First-principles data

The reaction O-H* + Hf(NO3)4 → O-Hf(NO3)3* + HNO3 at a full inhibitor layer of acetic acid (bound by AcOH + OH* → C2H3O2* + H2O; 3.4 per nm²) on a-SiO₂ slab with 4.1 surface OH per nm² (simulation cell cross-section 1.45 nm²) was studied in optB88-vdW//r2SCAN+rVV10 (remark: not checked against measurements; one patch of a glass that a learned potential made; the slab has a lower form), where its transition-state energy relative to the separated reactants equals 0.09 eV, its activation barrier relative to the adsorbed state equals 1.68 eV, its shift of the transition-state energy by the inhibitor, inhibited less uninhibited surface, each at its best site equals 0.61 eV, its reaction energy with the products still adsorbed, referenced to the separated reactants equals 0.05 eV and its energy of the separated products relative to the separated reactants equals -0.17 eV.